First-principles data

- BaSrHfSe4 [Pm]: r²SCAN ΔH$_{f}$ -1.95 eV/atom
- C$_{8}$CoLa$_{6}$Rh [P$\bar{1}$, #2]: MACE-MPA-0 (machine-learned potential) ΔH$_{f}$ -0.35 eV/atom
- cubic Laves phase Ir$_{2}$Zr: PET-OMat-S (machine-learned potential) ΔH$_{f}$ -0.70 eV/atom
- Pd4Au2Cu5 [C2/m]: OFR2 (remark: doubtful: it includes the strain energy of another functional's geometry) ΔH$_{f}$ -0.09 eV/atom
- Ga$_{2}$RhSr$_{6}$ [P$\bar{6}$2m, #189]: HSE (remark: doubtful: it includes the strain energy of another functional's geometry) ΔH$_{f}$ -0.25 eV/atom
- BiPSc$_{2}$ [P6$_{3}$/mmc, #194]: r²SCAN ΔH$_{f}$ -1.26 eV/atom
- CoNi$_{7}$ [Fm$\bar{3}$m, #225]: r²SCAN (remark: doubtful: it includes the strain energy of another functional's geometry) ΔH$_{f}$ 0.00 eV/atom
- GaMg$_{3}$Pd [Pmmn, #59]: HSE (remark: doubtful: it includes the strain energy of another functional's geometry) ΔH$_{f}$ -0.45 eV/atom
- ZrTe3 [P21/m], sheet, 1 layer: HSE06+D3(BJ) (remark: doubtful: it includes the strain energy of another functional's geometry) ΔH$_{f}$ -0.71 eV/atom
- BiGaHf$_{2}$Pt$_{2}$ [I$\bar{4}$2d, #122]: PET-MAD-S 1.6 (machine-learned potential) ΔH$_{f}$ -0.90 eV/atom
- Au$_{4}$Rh [I4/m, #87]: r2SCAN+SOC (remark: doubtful: it includes the strain energy of another functional's geometry) ΔH$_{f}$ 0.08 eV/atom
- O$_{6}$S$_{2}$Sr [R3, #146]: GGA-PBEsol (remark: doubtful: it includes the strain energy of another functional's geometry) ΔH$_{f}$ -1.70 eV/atom
- SrPt2Zn4 [P42/mnm]: r²SCAN ΔH$_{f}$ -0.63 eV/atom
- LaYAu8Ag4 [P4/mmm]: r2SCAN-L (remark: doubtful: it includes the strain energy of another functional's geometry) ΔH$_{f}$ -0.41 eV/atom
- B$_{4}$La$_{2}$Mn$_{3}$Ti [C222, #21]: r²SCAN (remark: doubtful: it includes the strain energy of another functional's geometry) ΔH$_{f}$ -0.19 eV/atom
- InS$_{6}$Sc$_{3}$ [R3, #146]: rev-vdW-DF2 (remark: doubtful: it includes the strain energy of another functional's geometry) ΔH$_{f}$ -1.69 eV/atom